compound & case & method & remark & Gibbs energy rise at 25 °C (between the two points that set ωB97M-V's barrier) [kJ/mol] \\
\hline
water-induced Si–N bond scission in aqueous SiF₃-NHSi(CH₃)₃ (a molecular model of SiCN) & associative pathway in pure water, 3 extra explicit H2O & B3LYP-D4/C-PCM & this method missed its lab check; rough, as its top isn't a saddle; ωB97M-V's Si-N barriers are far below those from measured etch rates & 33.6 \\